Computed values

Formula; Space group; System; Method; Remark; Result
MoI4(ads) on hex. MoSi2(10-11) (Si-term.); -; -; rev-vdW-DF2; "this method missed its lab check on binding energies; the surface itself rearranges"; "G_ads (harmonic), 10 Pa, 200 °C -2.12 eV; G_ads (harmonic), 10 Pa, 300 °C -1.81 eV; G_ads (harmonic), 10 Pa, 400 °C -1.50 eV"
hydroxylated β-Ga2O3(010), with 5.8 terminal OH and 5.8 bridging OH per nm²; -; "reaction O-H* + Si2Cl6 → O-Si(SiCl3)Cl2* + HCl (first ligand exchange; SiCl3 = trichlorosilyl), 1.37 nm² cell"; rev-vdW-DF2//r2SCAN+rVV10; not checked against measurements; "adsorption energy before reaction (negative if bound) -0.62 eV; energy of the separated products relative to the separated reactants -0.64 eV; reaction energy from separated reactants to adsorbed products, before desorption -0.95 eV; desorption energy of the gaseous product 0.32 eV"
Si(100)-p(2×2) (clean, buckled dimers); -; "surface Si atom (bonded to 3 Si, and to O of the adsorbate; 0.4 Å below the adsorbate-free surface's top heavy atom) beside intact adsorbed hexafluoroacetylacetone (enol), coverage 0.85 × 10¹⁴ cm⁻²"; r2SCAN on r2SCAN+rVV10 geometries; -; "ground-state partial charge on Si from Bader analysis 0.64 e; net Bader charge of the core-ionized silicon atom, core-hole charge included -0.34 e"
CH3CCHC(CH3)O* on Al-terminated θ-CuAl2(001); -; -; r2SCAN+rVV10//rev-vdW-DF2; the same calculation in rev-vdW-DF2 missed its lab check; formation energy w.r.t. CH4(g) + H2O(g) + H2(g) 3.95 eV
α-cristobalite SiO2(101) with 4.9 Q3 silanols (single Si-OH) per nm²; -; "reaction O-WF5* + NH3 → O-WF4(NH2)* + HF (co-reactant's ligand exchange; following O-H* + WF6 → O-WF5* + HF; the grafted W is bonded to one O of the surface), A = 1.63 nm² per surface cell"; RPBE//r2SCAN+rVV10; "not checked against measurements; other bonds change too"; energy of the separated products relative to the separated reactants 0.65 eV
H-elimination step cyclo[C(CH2CH3)CH2CH2CH2CHCH]* → cyclo[C(CH2CH3)CH2CH2CHCHCH]* + H* on an Mo(110) slab; -; -; rev-vdW-DF2; -; "stretched C-H bond length in the TS geometry (bond breaking) 1.49 Å; absolute value of the transition-state imaginary frequency, frozen slab 898 cm-1; transition-state net Bader charge of the adsorbate -0.91 e; ZPE correction to E_a,fwd -0.13 eV"
surface formed by adsorbing H atoms on bare amorphous InGaZnO4 at an areal density of 5.2 nm⁻²; -; surface area of 1.16 nm² per cell; r2SCAN+rVV10; "a rebuilt layer, which a real surface needn't reach; one patch of a glass that a learned potential made"; "average Bader charge, before surface modification, on surface O atoms that receive 1 added H -1.25 e; q_O from Bader analysis, averaged over surface O with 1 bonded added H, after modification -1.27 e; mean length of the intact back bonds to Ga, Zn before the modification (surface O bonded to 1 H of the added atoms) 1.846 Å; mean length of the intact back bonds to Ga, Zn after the modification (surface O bonded to 1 H of the added atoms) 1.896 Å"
C; Fd-3m; Co on C's site, charge +1, no free-carrier scattering, 1e20 defects/cm³, 300 K, relaxation-time approximation; PBEsol (partly with r2SCAN force constants) + T-matrix and Boltzmann transport; "the same calculation in r2SCAN missed its lab check on dopants that give free carriers; from a small supercell, whose images affect the defect strongly"; "phonon frequency at 50% cumulative lattice thermal conductivity 9.7 THz; Λ_ph at 50% cumulative κ_ph 260 nm"
gas-phase reaction HfCpCl3 + SiF(OSiH3)3 → HfCl3F + Si(OSiH3)3(cyclo[CHCHCHCHCH]); -; "second reactant: a molecular model of a fluoride; surface modeled: silica"; transition-state theory with Eckart tunneling on ωB97M-V//ωB97X-D3(BJ); not checked against measurements; "base-10 logarithm of the limiting high-pressure rate constant k_∞ in cm³ molecule⁻¹ s⁻¹ at 100 °C -41.1; base-10 logarithm of the limiting high-pressure rate constant k_∞ in cm³ molecule⁻¹ s⁻¹ at 200 °C -36.1; base-10 logarithm of the limiting high-pressure rate constant k_∞ in cm³ molecule⁻¹ s⁻¹ at 300 °C -32.7; base-10 logarithm of the limiting high-pressure rate constant k_∞ in cm³ molecule⁻¹ s⁻¹ at 400 °C -30.4"
splitting of a free MoClI molecule into neutral MoCl and I fragments; -; -; ωB97M-V//ωB97X-D3(BJ); not checked against measurements; BDE(0 K) 2.56 eV
V_Si near the interface of SiO2 on the polar faces of 4H-SiC; -; 1.3 Å from the SiO2/4H-SiC(000-1) interface (C face, interface 2), on the SiC side, site bonded to 4 C; HSE06 hybrid DFT; "one site in one model; the defect moves or rebonds away from this site; this method missed its lab check"; "Hubbard U of the defect level, U_eff, with q = +1 as the middle charge state 1.43 eV; Hubbard U of the defect level, U_eff, with q = 0 as the middle charge state -0.14 eV; Hubbard U of the defect level, U_eff, with q = -1 as the middle charge state 1.01 eV"
gaseous AlF2(NH2)⁺; -; doublet, cation of: amidodifluoroaluminium; ωB97X-D3(BJ); -; "Al–F interatomic distance (central atom to ligand) 1.611 Å; Al–N separation 1.940 Å; angle between two Al–F bonds 142 degrees; fluorine–aluminum–nitrogen angle 109 degrees"
gaseous GeHMe2; -; name: hydridodimethylgermanium; B2GP-PLYP-D3(BJ)//ωB97X-D3(BJ); not checked against measurements; "IE_v 7.64 eV; adiabatic ionisation energy 6.70 eV; E(neutral) − E(anion) with both at the neutral equilibrium geometry 0.51 eV; electron affinity (adiabatic) 1.20 eV; negative-ion vertical detachment energy 1.74 eV"
dizirconium silicide (Zr2Si); I4/mcm; Zr-site vacancy; PBEsol + dilute-defect thermodynamics with r2SCAN vibrations; the same calculation in r2SCAN missed its lab check on diffusion in compounds; "log10 of the equilibrium defect concentration per lattice site at 400 °C in the stoichiometric crystal -27.6; log10 of the equilibrium defect concentration per lattice site at 400 °C with 0.2 at.% excess Si -22.6; log10 of the equilibrium defect concentration per lattice site at 400 °C with 0.2 at.% excess Zr -33.5"
O vacancy near the interface of amorphous Al2O3 on the (001) surface of bixbyite In2O3; -; 4.8 Å into the bixbyite In2O3 from interface 2, total charge 0, reaction: the O vacancy + H2 → 2 H on its cations; r2SCAN meta-GGA; "one path at one site in one model; only H's modes are counted; not checked against measurements"; "zero-point energy contribution to the forward reaction barrier for hydrogen (¹H) -0.146 eV; forward-barrier shift from zero-point motion with deuterium -0.103 eV; ZPE correction to the reverse activation energy (H) -0.058 eV; ZPVE correction to the reverse reaction barrier with D -0.041 eV; ZPE correction to the reaction energy (H) -0.089 eV; reaction ZPE change, products minus reactants, with D -0.063 eV"
F⁻ + CoF(NH2)⁺ ion-pair channel of gas-phase CoF2(NH2) under electron impact; -; -; ωB97M-V//ωB97X-D3(BJ); "not checked against measurements; a ground state's spin is unsure"; 0 K thermochemical threshold energy 9.25 eV